rVV10 predicts that Al2Au2SSe3 [Pm] has an E_f of -0.60 eV/atom. PET-OMat-S (machine-learned potential) gives N4NbVZr2 [Pmm2] an E_f of -1.33 eV/atom. PET-MAD-S 1.6 (machine-learned potential) gives AgAuScY [P4mm] an incompressibility of 80 GPa. MS-B86bl predicts that C2GaGeZr4 [P-6m2] has an E_f of -0.86 eV/atom. HSE06 hybrid DFT predicts that NiPd [R-3m] (on the lattice of NiCu) has a DOS within ~0.2 eV of EF of 0.386 states/eV per atom, a spin polarization near the Fermi level of -45.09 % and a largest single-site spin moment (m_max) of 1.084 Bohr magnetons. PET-OMat-S (machine-learned potential) predicts that Ca2MgBiAs [Cmc21] has a volume per atom of 28.3 Å³/atom. In the lab, YTaO4 (phase not stated) shows an optical gap of 5.0 eV (luminescence excitation spectrum). HISS predicts that YTaO4 (yttrium tantalate) [P4/nbm] has a calculated band gap of 6.78 eV. HSE06 hybrid DFT gives SrBaCu2As2 [P-3m1] (remark: doubtful) a calculated minimum direct energy gap of 0.878 eV. r²SCAN+rVV10 gives CsInO2 [R-3m] (on the lattice of RbInO2) a calculated minimum direct energy gap of 3.131 eV. PET-MAD-S 1.6 (machine-learned potential) gives BaAg3In [I4mm] an E_f of -0.25 eV/atom. N12 gives C3Ca2N6Zn [C2/m] (at 16 GPa) a volume per atom of 10.8 Å³/atom. PBEsol+DMFT predicts that L10 FeNi [P4/mmm] (+1.5% biaxial strain in the (110) plane) has a largest local d moment surviving at long times in the paramagnet of 2.243 Bohr magnetons and a highest instantaneous on-site magnetic moment of the d electrons of 2.591 Bohr magnetons. HSE06 hybrid DFT predicts that HfMoRhTa [P4mm] has an E_f of -0.55 eV/atom. r2SCAN meta-GGA predicts that Pt5Ti [Cmmm] has a volume per atom of 15.1 Å³/atom. r2SCAN meta-GGA gives AgAl2Se3I [Cm] a volume per atom of 27.7 Å³/atom. r2SCAN meta-GGA gives HgS2Sn [P3m1] (+0.5% uniaxial strain along [11-20]) (remark: doubtful: it relaxed to a cell whose proportions differ from the given one's by over 8%) a volume per atom of 28.1 Å³/atom. r2SCAN meta-GGA gives As3Mg2P [Cmc21] a calculated minimum direct energy gap of 1.129 eV. r²SCAN+D3(BJ) predicts that TiNbSe4 [P2/m] (+2% biaxial strain in the (001) plane) has a cell length a of 6.205 Å, a unit-cell parameter b of 3.573 Å, a c-axis lattice parameter of 6.081 Å, a mass per unit volume of 5.625 g/cm³, a mean nearest-neighbor separation of 2.576 Å and a minimum first-shell coordination distance d_min of Ti of 2.566 Å. HSE06+D3(BJ) gives Bi3SbSe2Te4 [R3m] a calculated band gap of 0.65 eV. PBEsol+SOC predicts that CrH6Mg [R-3] has a calculated band gap of 0.00 eV. mBEEF predicts that Ta5W4 [P-3m1] has a volume per atom of 16.3 Å³/atom. rVV10 gives Bi2BrISe2 [Pm] (+2.4% uniaxial strain along [001]) a volume per atom of 34.5 Å³/atom. DFT-LDA gives In3GaAsBi3 [R3m] an incompressibility of 45 GPa. DFT (PBEsol) gives Ba2SrTiSn2O9 [P-3m1] an E_f of -2.61 eV/atom.